Within r2SCAN, tungsten carbide (space group P-6m2, no. 187) (WC structure, under uniaxial tensile stress along [0001]) is found to have a volume change (at 1% tensile strain) of 0.6 %, a volume change (at 2.5% tensile strain) of 1.6 %, a volume change (at 5% tensile strain) of 3.4 %, a volume change (at 7.5% tensile strain) of 5.0 %, a volume change (at 10% tensile strain) of 6.7 % and a volume change (at 12.5% tensile strain) of 8.5 %.
Within r2SCAN, platinum dialuminide (space group Fm-3m, no. 225) (fluorite structure, strained along the (111) plane normal with transverse dimensions clamped) is found to have a volume change (at 18% tensile strain) of 18.0 %, a volume change (at 21% tensile strain) of 21.0 % and a volume change (at 24% tensile strain) of 24.0 %.